Calculations on chalcopyrite AgGaSe2 in I-42d (+1.12% shear strain between [001] and [110]) with r2SCAN yield a median optical transition energy of 4.837 eV, an energy relative to the unstrained structure of 0.202 meV/atom and a τ of 0.239 GPa.
With HSE06+BSE, we obtain for magnesium metastannate in No. 127 a median optical transition energy of 8.240 eV.
With PBEsol, we obtain for Ca4GaO8Ta in No. 65 a median optical transition energy of 7.806 eV.
With PBEsol, we obtain for zinc silicon phosphide in No. 33 (+0.75% uniaxial strain along [100]) a median optical transition energy of 4.277 eV, an energy relative to the unstrained structure of 0.448 meV/atom and a uniaxial stress (tension positive) of 1.092 GPa.
Calculations on AgBaPSe4 in No. 82 with MGGAC yield a median optical transition energy of 6.210 eV.
With r2SCAN, we obtain for Cu3KLiNaP2 in No. 160 a median optical transition energy of 2.385 eV.
Calculations on InPPd2Zr2 in No. 122 with PBEsol yield a median optical transition energy of 2.434 eV.
Calculations on Hf2PtS6 in R-3 (at 2 GPa) with r2SCAN+D3(BJ) yield a median optical transition energy of 3.772 eV.
With HLE17, we obtain for CdMg3S4 in No. 25 a median optical transition energy of 7.932 eV.
Calculations on MgPbSnTe3 in No. 12 (C2 order with 57% unlike pairs) with mBJ (remark: doubtful: a label or description may not fit the structure that was computed) yield a median optical transition energy of 2.623 eV.
Calculations on BiKO6Ti2 in No. 146 with PBEsol yield a median optical transition energy of 5.460 eV.
Calculations on Ag2BaSe3SnTe in No. 1 (-2% biaxial strain in the (001) plane) with r2SCAN yield a median optical transition energy of 4.417 eV, an energy relative to the unstrained structure of 3.891 meV/atom and an average in-plane normal stress (+ tensile, − compressive) of -0.997 GPa.
Calculations on Cd3HgS4 in No. 38 (+0.75% biaxial strain in the (010) plane) with HSE06+BSE yield a median optical transition energy of 4.488 eV.
With PBEsol, we obtain for Al2BaCaO5 in No. 8 (on the lattice of SrCaAl2O5) a median optical transition energy of 9.578 eV.
Calculations on Ag2GeSTe2 in No. 36 (+1.6% uniaxial strain along [100], other dimensions held) with r2SCAN yield a median optical transition energy of 2.881 eV, an energy relative to the unstrained structure of 1.214 meV/atom and a uniaxial stress (tension positive) of 0.931 GPa.
Calculations on AsRhS in No. 31 with r2SCAN yield a median optical transition energy of 3.346 eV.
With r2SCAN, we obtain for strontium chromate in No. 62 (on the lattice of BaCrO4) a median optical transition energy of 6.189 eV.
With Hartree-Fock, we obtain for titanite-type CaGe2O5 in No. 15 (at 16 GPa) a median optical transition energy of 23.16 eV.
Calculations on AgCd2InS4 in Cm with PBEsol yield a median optical transition energy of 4.469 eV.
Calculations on FH5Rb2Sn in No. 107 with r2SCAN yield a median optical transition energy of 8.067 eV.
With HLE17, we obtain for O6TeW in No. 148 a median optical transition energy of 4.554 eV.
Calculations on BrSbTe in No. 156 (on the lattice of SbSeBr) with rev-vdW-DF2 yield a median optical transition energy of 2.799 eV.
With mBJ, we obtain for HfO6PtSr2 in No. 225 (at 10 GPa) a median optical transition energy of 8.613 eV.
With PBEsol, we obtain for magnesium aluminum oxide spinel (+0.75% uniaxial strain along [111]) a median optical transition energy of 12.43 eV, an energy relative to the unstrained structure of 0.514 meV/atom and a uniaxial stress (tension positive) of 2.577 GPa.